Compound	Symmetry	Case	Functional	Remark	Result
w-GaN(0001) capacitor with RuO₂-terminated SrRuO₃(001) electrodes under short-circuit boundary conditions	-	8 cation planes, cubic perovskite SrRuO₃ electrodes strained to the film, single domain	PBEsol on r²SCAN+rVV10 geometries	the same calculation in HSE06 missed its lab check; an electrode reconstructed; an interface reacted; a band edge may be pinned at the Fermi level; in GaN, electron barriers came out too high and hole barriers too low	electron barrier (interface that the polarization points away from) 1.26 eV; electron barrier (interface that the polarization points toward) 0.18 eV; hole barrier (interface that the polarization points away from) 0.67 eV; hole barrier (interface that the polarization points toward) 1.75 eV
a-In-Zn-O (cation ratio In:Zn = 1:1)	-	36 In atoms, defect-free, melt-quenched sample 5	HSE06 on r²SCAN geometries	such values missed their lab check, which had only other elements; a learned potential made the glass	mean size of the quadrupole coupling C_Q of ¹¹⁵In (over all) 188 MHz; mean size of the quadrupole coupling C_Q of ¹¹⁵In (over the 16 bonded to 5 O) 211 MHz; mean size of the quadrupole coupling C_Q of ¹¹⁵In (over the 19 bonded to 6 O) 167 MHz
surface-hydroxylated α-Al₂O₃(0001) with bridge-bonded OH at an areal density of 15.3 nm⁻²	-	loss peak (mostly the O-H stretch of OH bonded to two Al; the lower in wavenumber of 2 such) in the infrared difference spectrum (after less before, reacting groups only, field normal to the surface, 20 cm-1 line width) of the step O-H* + RuCp2 → O-Ru(C5H5)* + CpH, cell area 1.4 nm²	r²SCAN+rVV10	such values missed their lab check in r2SCAN+rVV10; the product may have lower forms	harmonic wavenumber 3800 cm-1
bare hexagonal-structure La₂O₃(0001) slab	-	band of the La-O stretch of O bonded to La and Mo (mixed with the Mo-O stretch of O bonded to three La and Mo; the higher in wavenumber of 2 such; one mode per cell) at the reacting site after the step MoO2Cl2 → MoO2Cl* + Cl*, cell area 1.2 nm²	DFT (PBEsol)	not checked against measurements; the product may have lower forms; rough, from few k-points	infrared intensity (per cell, summed over both in-plane directions) 7.1 km/mol
diamond-cubic Ge	Fd-3m	In on Ge's site next to a vacancy of Ge, at the measured lattice, charge -2, spin 1/2, about C2h symmetry, nucleus: Ge with 4 Ge at 2.44 to 2.46 Å, 2.46 Å from the atom with the most spin, mean of 4 alike	HSE06 hybrid DFT	probably depends on the cell's size; sensitive to the k-mesh; rough, as it's sensitive to the k-mesh; the isotropic part lacks core polarization	isotropic ⁷³Ge hyperfine coupling a -1.47 MHz; axial ⁷³Ge hyperfine coupling b (A∥ = a + 2b) -1.44 MHz
wurtzite AlN co-doped with Zn (16.7% of cation sites) and Si (16.7% of cation sites)	-	(0001) film biaxially strained by -1%, one Al₃₂Zn₈Si₈N₄₈ SQS, P reversal in 48 f.u., lowest path found, path unconstrained	DFT (PBEsol)	not checked against measurements	switching barrier 92.1 meV per formula unit
reaction O2* → 2 O* on Ru(10-15) precovered with 2.2 tmm per nm²	-	1.35 nm² cell, tmm: trimethylenemethane	harmonic transition-state theory on r²SCAN+rVV10//rev-vdW-DF2	the same calculation in rev-vdW-DF2 missed its lab check on clean surfaces' barriers; the layer rearranges into a lower form than its reference; an adsorbed state may be short-lived; it may split as it lands; counts from the reactant's rearranged layer; the search may have missed a lower arrangement of the layer; no saddle was found on the path	log10 of the forward rate constant in s⁻¹ (200 °C) 13.0; log10 of the forward rate constant in s⁻¹ (300 °C) 13.1; log10 of the forward rate constant in s⁻¹ (400 °C) 13.1
otherwise unpassivated GaN(10-10) surface	-	reaction GaCl3(g) + NH2* → NH(GaCl2)* + HCl(g) (exchange with a surface group; the two bonds swap partners) at a surface Ga atom, H on an adjacent N, 1.32 nm² surface cell	HSE06-D3(BJ)//r²SCAN+rVV10	not checked against measurements; the saddle covers only part of the step	activation barrier (from the adsorbed state) 1.80 eV; transition-state energy (relative to the separated reactants) -1.22 eV